DFT results

With HSE06, we obtain for TlGaO2(010) surface (space group Ima2) (8.0 Å film) an ionization energy of 4.88 eV.
With HSE06, we obtain for InGa3PAs3(11-20) surface (space group R3m) (6.1 Å film) an ionization energy of 5.48 eV.
With HSE06, we obtain for Al5P3AsSb(11-20) surface (space group R3m) (8.0 Å film) an ionization energy of 5.60 eV.
Calculations on AuInTe2(001) surface (space group I-42m) (13.8 Å film) with HSE06 yield an ionization energy of 6.03 eV.
With r²SCAN+D3(BJ), we obtain for an isolated sheet of PtSe2Br2 (space group C2/m) (2 layers) an ionization energy of 6.27 eV.
Calculations on RbKBrI(110) surface (space group P4/mmm) (10.4 Å film) with LDA yield an ionization energy of 5.97 eV.
Calculations on the (11-20) surface of Cs3GaF6 (space group R-3) (10.1 Å film) with HSE06 (remark: doubtful: the cells may differ in a second way, such as a distortion that only some of them made, so their differences needn't come from the stated change) yield an ionization energy of 8.54 eV.
Calculations on the (11-20) surface of BeZn3Se4 (space group R3m) (5.8 Å film) with HISS yield an ionization energy of 6.71 eV.
With r2SCAN, we obtain for the (010) surface of NbCuTe2 (space group P21/m) (7.5 Å film) an ionization energy of 4.70 eV.
Calculations on In2Al2AsSb3(11-20) surface (space group P3m1) (8.8 Å film) with PBEsol yield an ionization energy of 4.98 eV.
Calculations on SnGeSeTe(11-20) surface (space group R3m) (6.3 Å film) with r2SCAN yield an ionization energy of 4.92 eV.
With r²SCAN+D4, we obtain for an isolated sheet of Li2SeI6 (space group R-3) (2 layers) an ionization energy of 6.59 eV.
Calculations on the (11-20) surface of LaOH (space group R-3m) (10.0 Å film) with r²SCAN+D4+SOC yield an ionization energy of 4.13 eV.
With HSE12+SOC, we obtain for lead selenide(10-10) surface (space group P6_3/mmc) (14.6 Å film) an ionization energy of 4.95 eV.
With HISS, we obtain for a (110)-oriented slab of magnesium fluoride (about 10 Å thick, with Br for the outermost F) an ionization energy of 6.04 eV.
With MS-PBEl, we obtain for zinc diphosphide(100) surface (space group Pna2_1) (18.4 Å film) an ionization energy of 5.02 eV.
With TASK, we obtain for the (100) surface of BeHg3Te4 (space group I-42m) (15.7 Å film) (remark: doubtful: the cells may differ in a second way, such as a distortion that only some of them made, so their differences needn't come from the stated change) an ionization energy of 5.17 eV.
Calculations on an isolated sheet of InSb3S6 (space group P2_1/m) (2 layers) with MS0 (remark: doubtful: the cells may differ in a second way, such as a distortion that only some of them made, so their differences needn't come from the stated change) yield an ionization energy of 5.48 eV.
With PBEsol, we obtain for CdZn2SeTe2(100) surface (space group I-4m2) (10.7 Å film) an ionization energy of 5.17 eV.
Calculations on MgZn2N2(11-20) surface (space group P-3m1) (6.6 Å film) with HSE06 yield an ionization energy of 4.97 eV.
With rVV10, we obtain for a sheet of W3Mo2S10 (space group Cm) (1 layer) an ionization energy of 5.95 eV.
With HSE06+D3, we obtain for an isolated sheet of NaTaBr6 (space group C2/m) (1 layer) an ionization energy of 7.73 eV.
Calculations on barium hexafluorotitanate(11-20) surface (space group R-3m) (11.1 Å film) with PBEsol yield an ionization energy of 9.03 eV.
Calculations on the (100) surface of CdSnZn2Te4 (space group I-4) (13.0 Å film) with r2SCAN (remark: doubtful: the cells may differ in a second way, such as a distortion that only some of them made, so their differences needn't come from the stated change) yield an ionization energy of 5.11 eV.